Calculated properties

[HSE] Pt-substitutional Mn in freestanding ML 1T-PtSe2 (remark: such sites, shapes and spins missed their lab check): nearest-neighbor distance of the Mn atom (to Se) in the -1 charge state = 2.53 Å, Mn Bader charge, charge state -1 = 1.20 e, total magnetic moment (spin only) in charge state -2 = 5 Bohr magnetons, nearest-neighbor distance of the Mn atom (to Se) in the -2 charge state = 2.68 Å, Mn Bader charge, charge state -2 = 1.18 e